compound; space group; method; calculated band gap Eg [eV]
GdNiCu₂; R3̄m; DFT (PBE); 0.00
LiFeCr2O8; P-4; PBE0; 4.66